With r2SCAN, we obtain for WRe2B in Pnma a bulk elastic modulus of 373 GPa.

With r2SCAN, we obtain for MnAg4 in P-3m1 a maximum on-site magnetic moment of 4.19 μ_B, a J_s of 0.00 T, a Fermi-level spin polarization magnitude of 0.0 % and a magnetic energy difference ΔE = E_other − E_FM (lowest-energy other order) of -120 meV per magnetic atom.

Calculations on V₃O₄ in I4₁md, #109 with r2SCAN+U yield a density of 4.77 g/cm3 and a decomposition energy ΔE_d (compound minus competing phases) of -15 meV/atom.

Calculations on KFe₂Se₂ in I4/mmm, #139 with PBEsol yield a density of 5.46 g/cm3 and a Fermi-level density of states of 0.47 per eV per atom.